Q: What does harmonic transition-state theory on rev-vdW-DF2 give for the surface reaction TiCpCl3(ads) + AlH3(ads) → TiCpCl2(ads) + AlH3Cl(ads) on Al-terminated γ-TiAl(110) (remark: this method missed its lab check on barriers; a bond is so stretched that an adsorbate may be little more than its pieces; the path may rise further; only an estimate, as no saddle converged; further bonds break past the saddle)?
A: The log10 of the backward rate constant in s⁻¹ (300 °C, per site at unit coverages) is -1.9.

Q: What does harmonic transition-state theory on rev-vdW-DF2 give for the splitting of surface-bound O3 into surface-bound O2 and one oxygen adatom on iridium (111) precovered with methylcyclopentadienyl at an areal density of 1.2 nm⁻² (1.61 nm² cell) (remark: this method missed its lab check on clean surfaces' barriers; no saddle, as the path falls straight to the products)?
A: The log10 of the backward rate constant in s⁻¹ (300 °C, per site at unit coverages) is -5.2 and the log10 of the reaction probability per collision from the gas (300 °C, if the layer doesn't block it) is 0.0.

Q: What does harmonic transition-state theory on optB88-vdW//rev-vdW-DF2 give for the dissociation of SiBr2N(CH3)2* into SiBrN(CH3)2* and Br* on Si-terminated hexagonal MoSi2(10-11) (remark: the same calculation in rev-vdW-DF2 missed its lab check on barriers; the surface itself rearranges)?
A: The log10 of the backward rate constant in s⁻¹ (300 °C, per site at unit coverages) is 5.5.

Q: What does harmonic transition-state theory on r²SCAN+rVV10//rev-vdW-DF2 give for the decomposition of surface-bound MoI2 to surface-bound MoI and iodine adatom on Mo(110) (remark: the same calculation in rev-vdW-DF2 missed its lab check on barriers)?
A: The log10 of the backward rate constant in s⁻¹ (300 °C, per site at unit coverages) is 7.8.

Task: estimate the harmonic transition-state theory on rev-vdW-DF2 result for the Langmuir–Hinshelwood step acac(a) + N2H4(a) → Hacac(a) + NH2NH(a) over Rh(111) (Hacac: acetylacetone (enol), acac: acetylacetonate) (remark: this method missed its lab check on barriers).
Answer: log10 of the backward rate constant in s⁻¹ (300 °C, per site at unit coverages) 9.1

Task: estimate the harmonic transition-state theory on r²SCAN+rVV10//rev-vdW-DF2 result for the step in which adsorbed Al(CH3)3Cl and adsorbed Ti(CH3)Cl2 react to give adsorbed Ti(CH3)2Cl2 and adsorbed Al(CH3)2Cl on Al-terminated Al3Ti(110) (remark: the same calculation in rev-vdW-DF2 missed its lab check on barriers; an adsorbate has partly split; the saddle is only one stage's, and another may be higher; DFT didn't follow the whole path).
Answer: log10 of the backward rate constant in s⁻¹ (300 °C, per site at unit coverages) 5.7

Task: estimate the harmonic transition-state theory on RPBE//rev-vdW-DF2 result for surface decomposition of OSiO* to SiO* + O* on the Si termination of TaSi2(10-12) (remark: the surface itself rearranges).
Answer: log10 of the backward rate constant in s⁻¹ (300 °C, per site at unit coverages) 6.2

Q: What does harmonic transition-state theory on RPBE//rev-vdW-DF2 give for SiI2CH3* → CH3* + SiI2* on TiSi2(021) (C49, Si-term., a < c < b) (remark: an adsorbate has partly split; further bonds break past the saddle)?
A: The log10 of the backward rate constant in s⁻¹ (300 °C, per site at unit coverages) is -2.8.

Task: estimate the harmonic transition-state theory on RPBE//rev-vdW-DF2 result for surface decomposition of SiCl4* to SiCl3* + Cl* on the Si termination of NbSi2(10-12).
Answer: log10 of the backward rate constant in s⁻¹ (300 °C, per site at unit coverages) 0.8 and log10 of the reaction probability per collision from the gas (300 °C) -12.4

Q: What does harmonic transition-state theory on RPBE//rev-vdW-DF2 give for the reaction Al(acac)I2* → AlI2* + acac* on Al/Ni-terminated NiAl(110) (acac: acetylacetonate) (remark: the path may rise further; only an estimate, as no saddle converged; further bonds break past the saddle)?
A: The log10 of the backward rate constant in s⁻¹ (300 °C, per site at unit coverages) is -0.5 and the log10 of the reaction probability per collision from the gas (300 °C) is -23.6.

Task: estimate the harmonic transition-state theory on r²SCAN+rVV10//rev-vdW-DF2 result for the formation of MoO2(NH)* and HBr* from MoO2(NH)Br* and H* on the (001) facet of β-Mo2N terminated by both molybdenum and nitrogen (remark: the same calculation in rev-vdW-DF2 missed its lab check on barriers; only an estimate, as no saddle converged).
Answer: log10 of the backward rate constant in s⁻¹ (300 °C, per site at unit coverages) 7.5

Q: What does harmonic transition-state theory on optB88-vdW//rev-vdW-DF2 give for H–O bond scission of OH* to H* + O* over the Al termination of Al3Ta(110) (remark: the same calculation in rev-vdW-DF2 missed its lab check on barriers; a lower minimum than the products' lies just after the saddle)?
A: The log10 of the backward rate constant in s⁻¹ (300 °C, per site at unit coverages) is 3.9.

Task: estimate the harmonic transition-state theory on RPBE//rev-vdW-DF2 result for the reaction Mo((CH3)3CN)2(N(CH3)2)2* → Mo((CH3)3CN)2(N(CH3)2)* + N(CH3)2* on Si-terminated Mo3Si(110) (remark: the barrier may be far too high, as the path may not begin at the reactant's lowest pose).
Answer: log10 of the backward rate constant in s⁻¹ (300 °C, per site at unit coverages) -2.8 and log10 of the reaction probability per collision from the gas (300 °C) -18.9

Task: estimate the harmonic transition-state theory on r²SCAN+rVV10//rev-vdW-DF2 result for the conversion of surface-bound RuF5 and Si(CH3)3 into surface-bound RuF4 and SiF(CH3)3 on Ru(0001) (remark: the same calculation in rev-vdW-DF2 missed its lab check on barriers; further bonds break past the saddle).
Answer: log10 of the backward rate constant in s⁻¹ (300 °C, per site at unit coverages) 2.0

Q: What does harmonic transition-state theory on optB88-vdW//rev-vdW-DF2 give for Al(acac)(CH3)2* → Al(CH3)2* + acac* on the Al/Ir-terminated IrAl(110) surface (acac: acetylacetonate) (remark: the same calculation in rev-vdW-DF2 missed its lab check on barriers; the saddle has no imaginary mode on a rigid slab; the barrier may be far too high, as the path may not begin at the reactant's lowest pose; DFT didn't follow the whole path)?
A: The log10 of the backward rate constant in s⁻¹ (300 °C, per site at unit coverages) is 6.4 and the log10 of the reaction probability per collision from the gas (300 °C) is -4.3.

Q: What does harmonic transition-state theory on RPBE//rev-vdW-DF2 give for breakdown of CHNH already adsorbed on Si/Ti-terminated Ti5Si3(0001) into CH* and NH* (remark: the program warned about an electronic state; its magnetic state may differ from rev-vdW-DF2's)?
A: The log10 of the backward rate constant in s⁻¹ (300 °C, per site at unit coverages) is -6.1.

Task: estimate the harmonic transition-state theory on r²SCAN+rVV10//rev-vdW-DF2 result for the reaction AlCl3* + CoCl2* → AlCl4* + CoCl* on the Al/Co-terminated CoAl(110) surface (remark: the same calculation in rev-vdW-DF2 missed its lab check on barriers; a bond is so stretched that an adsorbate may be little more than its pieces; the energy of spin polarization is rev-vdW-DF2's; the program warned about an electronic state; may be too high, as its change with spin is borrowed; only an estimate, as no saddle converged; the slab's lower magnetic state isn't used).
Answer: log10 of the backward rate constant in s⁻¹ (300 °C, per site at unit coverages) -2.8

Task: estimate the harmonic transition-state theory on optB88-vdW//rev-vdW-DF2 result for the reaction SiI2CH2CHCH2* → CH2CHCH2* + SiI2* on Ni/Si-terminated NiSi(111) (remark: the same calculation in rev-vdW-DF2 missed its lab check on barriers; the surface itself rearranges; a bond is so stretched that an adsorbate may be little more than its pieces; no saddle was found on the path).
Answer: log10 of the backward rate constant in s⁻¹ (300 °C, per site at unit coverages) -1.7

Q: What does harmonic transition-state theory on RPBE//rev-vdW-DF2 give for the reaction CO* → C* + O* on Al-terminated θ-CuAl2(001) precovered with 10.9 O per nm² (1.46 nm² cell) (remark: the surface itself rearranges; the layer rearranges into a higher form than its reference, and a lower one may exist; the layer has a lower arrangement that the search missed; the saddle has no imaginary mode on a rigid slab; may include a further rebuilding of the surface; the saddle is mainly another motion than the bond's breaking)?
A: The log10 of the backward rate constant in s⁻¹ (300 °C, per site at unit coverages) is -14.3.

Q: What does harmonic transition-state theory on RPBE//rev-vdW-DF2 give for surface decomposition of WO2F* to WOF* + O* on the Si termination of tetragonal-phase WSi2(112) (remark: the surface itself rearranges; the saddle has no imaginary mode on a rigid slab; the barrier may be too low, as DFT didn't follow the whole path)?
A: The log10 of the backward rate constant in s⁻¹ (300 °C, per site at unit coverages) is 2.9.

Q: What does harmonic transition-state theory on r²SCAN+rVV10//rev-vdW-DF2 give for CH3NH* dissociation to CH3N* + H* on Si-terminated PtSi(011) (cell axes ordered b < a < c) (remark: the same calculation in rev-vdW-DF2 missed its lab check on barriers; the surface itself rearranges)?
A: The log10 of the backward rate constant in s⁻¹ (300 °C, per site at unit coverages) is 2.7.

Task: estimate the harmonic transition-state theory on r²SCAN+rVV10//rev-vdW-DF2 result for the reaction SiH3I(a) → SiH2I(a) + H(a) on δ-Ni2Si(100), Ni termination, b < a < c axis convention (remark: the same calculation in rev-vdW-DF2 missed its lab check on barriers; a pose with a barely broken bond is lower; it probably has a faster way to split).
Answer: log10 of the backward rate constant in s⁻¹ (300 °C, per site at unit coverages) 9.6

Q: What does harmonic transition-state theory on r²SCAN+rVV10//rev-vdW-DF2 give for the dissociation of adsorbed SiI3N(C(CH3)(NCH(CH3)2))(CH(CH3)2) into adsorbed iPr-amd and adsorbed SiI3 on Co/Si-terminated CoSi(100) (iPr-amd: N,N'-diisopropylacetamidinate) (remark: the same calculation in rev-vdW-DF2 missed its lab check on barriers; only an estimate, as no saddle converged; the slab's lower magnetic state isn't used)?
A: The log10 of the backward rate constant in s⁻¹ (300 °C, per site at unit coverages) is -18.4 and the log10 of the reaction probability per collision from the gas (300 °C) is -0.1.

Q: What does harmonic transition-state theory on RPBE//rev-vdW-DF2 give for HBr* + * → Br* + H* on N/Ti-terminated TiN(100), with * a surface site (remark: no saddle was found on the path; a reactant or product has no intact minimum)?
A: The log10 of the backward rate constant in s⁻¹ (300 °C, per site at unit coverages) is 2.7.

Q: What does harmonic transition-state theory on rev-vdW-DF2 give for Ru(CH3)Cl3* → RuCl3* + CH3* on Al-terminated RuAl(100) (remark: this method missed its lab check on barriers; a bond is so stretched that an adsorbate may be little more than its pieces; further bonds break past the saddle)?
A: The log10 of the backward rate constant in s⁻¹ (300 °C, per site at unit coverages) is 3.5.